DFT results

r²SCAN gives a Lu_Y center in YTaN₂ (space group R-3m) (1 in 7) a substitution energy of -0.12 eV.